Simulation summary

Q: What does DFT-r2SCAN give for ZnKSb [P6̄m2]?
A: The shear modulus is 19 GPa and the Young's modulus is 47 GPa.

Task: estimate the DFT-r2SCAN result for Fe7Co2 [P-3m1].
Answer: shear modulus 100 GPa and Young's modulus 255 GPa

Task: estimate the r2SCAN+U+rVV10 result for W₃Bi₁₇O₃₄ [P1].
Answer: shear modulus 30 GPa and Young's modulus 77 GPa

Q: What does DFT-r2SCAN give for Al₃NiHf₂ [R3̄m]?
A: The shear modulus is 104 GPa and the Young's modulus is 250 GPa.

Task: estimate the r2SCAN+rVV10 result for Bi₂LiCl₇ [P1̄].
Answer: shear modulus 9 GPa and Young's modulus 22 GPa

Task: estimate the r2SCAN+rVV10 result for BaPo [Fm-3m].
Answer: shear modulus 17 GPa and Young's modulus 43 GPa

Task: estimate the DFT-r2SCAN result for Ni₅Sc [P6/mmm].
Answer: shear modulus 86 GPa and Young's modulus 222 GPa

Q: What does DFT-r2SCAN give for Nb₂HfC₂ [C2/c]?
A: The shear modulus is 115 GPa and the Young's modulus is 292 GPa.

Task: estimate the DFT-r2SCAN result for BeLi₄F₆ [P1̄].
Answer: shear modulus 17 GPa and Young's modulus 44 GPa

Q: What does DFT-r2SCAN give for Ta₂AgLaO₇ [I4̄m2]?
A: The shear modulus is 34 GPa and the Young's modulus is 92 GPa.

Q: What does DFT-r2SCAN give for GaZn₂Mn [P4/mmm]?
A: The shear modulus is 56 GPa and the Young's modulus is 138 GPa.

Q: What does DFT-r2SCAN give for Ti₃GeC [Cmcm]?
A: The shear modulus is 106 GPa and the Young's modulus is 262 GPa.